DFT results

RuSb2(101) [Pnnm] grown on MgTe2(110) [Pa-3] | r²SCAN+rVV10 | interface separation energy 1.03 J/m2 | minimum atom–atom distance between film and substrate 2.59 Å | interface dipole barrier 0.152 eV
KBrO3(11-20) [R3m] grown on Ba2OTe(001) [P4/nmm] | r²SCAN+rVV10 | interface separation energy 0.350 J/m2 | minimum atom–atom distance between film and substrate 2.86 Å | interface dipole barrier -0.118 eV